compound & functional & remark & zero-frequency dielectric constant \\
\hline
a-HfO$_{2}$-WO$_{3}$-La$_{2}$O$_{3}$ (molar ratio 56.5:30.5:13) & r2SCAN & a learned potential made the glass & 19.1 \\
a-Si$_{0.8}$Mg$_{0.2}$O$_{0.92}$N$_{0.59}$ & r2SCAN & a learned potential made the glass & 7.30 \\
a-Sc$_{2}$O$_{3}$-Ta$_{2}$O$_{5}$-HfO$_{2}$ (molar ratio 42.7:28.2:29.1) & r2SCAN & a learned potential made the glass & 20.4 \\
a-HfO$_{2}$-ZrO$_{2}$-Lu$_{2}$O$_{3}$ (molar ratio 71:21.5:7.5) & r2SCAN & a learned potential made the glass & 19.9 \\
a-In$_{0.43}$Zn$_{0.36}$Sn$_{0.21}$O$_{1.425}$ & r2SCAN & a learned potential made the glass & 15.5 \\
a-In$_{2}$O$_{3}$-MgO-SiO$_{2}$ (molar ratio 38.9:36.1:25) & r2SCAN & a learned potential made the glass & 11.7 \\
a-Te$_{61}$Ge$_{26}$In$_{13}$ & r2SCAN & a learned potential made the glass & 25.7 \\
a-B$_{2}$O$_{3}$-Li$_{2}$O (molar ratio 70:30) & r2SCAN & a learned potential made the glass & 5.56 \\
amorphous Ti55Ta45 oxide & r2SCAN & a learned potential made the glass & 21.8 \\
amorphous BaO-doped SiO$_{2}$ (20 mol% BaO) & r2SCAN & a learned potential made the glass & 6.14 \\
a-Se$_{79}$Sb$_{11}$Ge$_{10}$ & r2SCAN & a learned potential made the glass & 12.9 \\
a-Si$_{0.45}$B$_{0.36}$Al$_{0.19}$O$_{0.77}$N$_{0.63}$ & r2SCAN & a learned potential made the glass & 6.57 \\
a-In$_{2}$O$_{3}$-HfO$_{2}$-Al$_{2}$O$_{3}$ (molar ratio 45.6:40:14.4) & r2SCAN & a learned potential made the glass & 14.7 \\
a-Al$_{0.64}$Zr$_{0.24}$Si$_{0.12}$O$_{0.86}$N$_{0.55}$ & r2SCAN & a learned potential made the glass & 13.4 \\
amorphous Al69Ge20Zr11 oxide & r2SCAN & a learned potential made the glass & 10.1 \\
amorphous Hf58Zr42 oxynitride with 24% N & r2SCAN & a learned potential made the glass & 25.4 \\
a-Se$_{50}$S$_{26}$Sb$_{24}$ & r2SCAN & a learned potential made the glass & 18.1 \\
amorphous Ge35As30S35 & r2SCAN & a learned potential made the glass & 13.9 \\
a-Hf$_{0.58}$Si$_{0.3}$Al$_{0.12}$O$_{1.32}$N$_{0.42}$ & r2SCAN & a learned potential made the glass & 13.8 \\
a-ZnO-Al$_{2}$O$_{3}$-SnO$_{2}$-In$_{2}$O$_{3}$ (molar ratio 48.8:14.4:26.2:10.6) & r2SCAN & a learned potential made the glass & 13.7 \\
non-crystalline Si$_{0.55}$B$_{0.32}$La$_{0.13}$O$_{1.121}$N$_{0.436}$ & r2SCAN & a learned potential made the glass & 7.35 \\
a-Ga$_{2}$O$_{3}$-SiO$_{2}$-SnO$_{2}$-MgO (molar ratio 19.8:35.9:25.1:19.2) & r2SCAN & a learned potential made the glass & 8.65 \\
a-HfO$_{2}$-Al$_{2}$O$_{3}$-SiO$_{2}$ (molar ratio 65.9:17.6:16.5) & r2SCAN & a learned potential made the glass & 13.8 \\
a-TiO$_{2}$-HfO$_{2}$-Ta$_{2}$O$_{5}$ (molar ratio 71.9:24:4.2) & r2SCAN & a learned potential made the glass & 25.0 \\
amorphous Hf27Ta27La22Te24 oxide & r2SCAN & a learned potential made the glass & 18.4 \\
a-Hf$_{0.95}$Zr$_{0.05}$O$_{1.19}$N$_{0.54}$ & r2SCAN & a learned potential made the glass & 23.2 \\
amorphous Si oxynitride with 21% N & r2SCAN & a learned potential made the glass & 4.49 \\
a-ZrO$_{2}$-BaO (molar ratio 52:48) & r2SCAN & a learned potential made the glass & 17.1 \\
a-Se$_{49}$Ge$_{23}$Te$_{20}$Sb$_{8}$ & r2SCAN & a learned potential made the glass & 14.3 \\
amorphous Al$_{2}$O$_{3}$-doped In$_{2}$O$_{3}$ (5 mol% Al$_{2}$O$_{3}$) & r2SCAN & a learned potential made the glass & 16.1 \\
a-Ge$_{44}$Se$_{36}$Ga$_{20}$ & r2SCAN & a learned potential made the glass & 18.5 \\
a-B$_{2}$O$_{3}$-ZrO$_{2}$-K$_{2}$O-Al$_{2}$O$_{3}$ (molar ratio 44.3:36.1:12.3:7.4) & r2SCAN & a learned potential made the glass & 7.39 \\